| Crystal | Symmetry | System | Functional | Remark | Result |
|---|---|---|---|---|---|
| Cu2Se2SiTe2Zn | C2, #5 | Sb(Si), 1 of 4 replaced | MS-B86bl | doubtful: it includes the strain energy of another functional's geometry | substitution energy E_sub 0.92 eV |
| Ti3GaC | P4/mbm | (100) surface, 5.8 Å film | PET-OMAD-S (machine-learned potential) | doubtful | surface energy 2.22 J/m2 |
| Au3Ge2Sn2 (110) surface | C2/m, #12 | d_slab = 11.3 Å | HSE06 | - | calculated Eg 0.00 eV |
| Mo3Ta2 | P4/mmm, #123 | - | r²SCAN | - | volume per atom 16.4 A^3/atom |
| MgSSe2Zn2 | I-4m2, #119 | - | HSE06 | - | ΔEf -1.06 eV atom⁻¹ |
| HfMg3Sc4 | P4/mmm, #123 | - | MGGAC | - | DOS within ~0.2 eV of EF 0.759 states/eV per atom |
| Ni2Ge | P-62m | As substituting for Ge (site 1 of 2), 1 in 9 | optB86b-vdW | - | DOS within ~0.4 eV of EF 0.378 states/eV per atom |
| PdPt3SeTe7 | P1, #1 | - | MACE-MPA-0 (machine-learned potential) | - | bulk modulus 71 GPa |
| FeGa5Ru4 (110) surface | P4/mmm, #123 | d_slab = 6.3 Å | HSE06 | doubtful | work function Φ 4.76 eV |
| Co2Cu9Sb | P-3m1, #164 | - | TM | not the ground state | net magnetic moment μ 0.30 μB per atom |
| double perovskite Ca2FeO6Os | - | Ca(Fe) (q = 0), pure-element reservoirs, 40-atom supercell | r²SCAN | - | formation enthalpy -2.28 eV |
| SnGeSe2 | P3m1 | neutral Ge vacancy (site 2 of 3), 36-atom cell, from the pure elements | PET-MAD-S 1.6 (machine-learned potential) | - | formation enthalpy -0.12 eV |
| TmZnSn2 | P4/nmm | - | HSE12s | - | DOS within ~0.2 eV of EF 0.376 states/eV per atom; near-EF spin polarization -0.64 %; maximum local spin moment 1.065 μB |
| AuCa2Pt | Amm2, #38 | Ca(Au) (q = 0), pure-element reservoirs, 24-atom supercell | PBEsol | - | formation enthalpy 2.19 eV |
| Ag5Cu (110) surface | P4/mmm, #123 | d_slab = 8.1 Å | HSE06 | - | calculated Eg 0.00 eV |
| F6FeMgSn (100) surface | C2, #5 | d_slab = 5.3 Å | PBEsol | - | surface energy 0.34 J/m2 |